Computed values

Crystal, System, Theory, Remark, Thermodynamic transition level ε(+1/0) relative to the valence band maximum of amorphous Al2O3 [eV]
defect complex of an oxygen vacancy and an added sulfur atom near the a-Al2O3/a-SiO2 heterointerface, "a-Al2O3 side of interface 1, d = 0.6 Å", DFT-r2SCAN, one site in one model; a metastable level in HSE06; the glass itself may hold the carrier; the same calculation in HSE06 missed its lab check, 0.51